| Crystal | Symmetry | Functional | Average volume per atom [Å^3/atom] |
|---|---|---|---|
| FeSiB | Cmcm, no. 63 | r2SCAN | 10.0 |